First-principles data

At the HSE06 level, Ga on Li's site in ferroelectric LiTaO3 [R3c] (remark: the host's gap is unsure) shows a (2+/0) defect level below the bottom of the conduction band of 0.36 eV.